Simulation summary

- α-alumina (space group R-3c, No. 167), nearest-neighbor Ge_Al–Hf_Al pair, q = +1, S = 1/2, approximately C3 symmetry: PBEsol on HSE06 geometries (remark: this charge is never the stable one) net spin on all the Al atoms 0.03 electrons, net spin on all the Ge atoms 0.36 electrons, net spin on all the Hf atoms 0.02 electrons, net spin on all the O atoms 0.58 electrons
- cubic yttrium oxide, nearest-neighbor Al_Y–Ca_Y pair, defect charge 0, S = 1/2, Y positions (6 × O, d_avg = 2.28 Å) and (6 × O, d_avg = 2.28 Å), ~C1 point symmetry: PBEsol on HSE06 geometries (remark: a lower, rearranged state exists) net spin on all the Al atoms -0.01 electrons, net spin on all the Ca atoms 0.00 electrons, net spin on all the O atoms 1.03 electrons, net spin on all the Y atoms -0.02 electrons
- monoclinic HfO2 (space group P21/c), Al on Hf's site next to La on Hf's site, charge -1, spin 1/2, about C1 symmetry: r2SCAN on HSE06 geometries (remark: this charge is never the stable one) net spin on all the Al atoms 0.00 electrons, net spin on all the Hf atoms -0.02 electrons, net spin on all the La atoms 0.01 electrons, net spin on all the O atoms 1.01 electrons
- wurtzite aluminum nitride (space group P6_3mc, No. 186), nearest-neighbor Ga_Al–V_Al pair, net charge -1, spin quantum number 1, approx. C1 local symmetry: r2SCAN on HSE06 geometries net spin on all the Al atoms 0.00 electrons, net spin on all the Ga atoms 0.00 electrons, net spin on all the N atoms 2.00 electrons